BiF₄S₄Sb₃ (Pm, no. 6) by r2SCAN+D3(BJ) (remark: doubtful: the cell and its end members may not have kept one structure) → energy of mixing from BiSF and SbSF in the Pnma structure 3.559 meV/atom